Formula & Symmetry & System & Method & Result \\
\hline
Hf₄Se₇Te & P3m1, no. 156 & - & r2SCAN+D3(BJ) & density of electronic states g(E) within roughly 0.4 eV on either side of the Fermi level 0.153 states/eV per atom \\
BaSrAg2O8 & P1 & on the lattice of BaSrCu2O8 & GW (G₀W₀@r2SCAN) & calculated bandgap 2.05 eV \\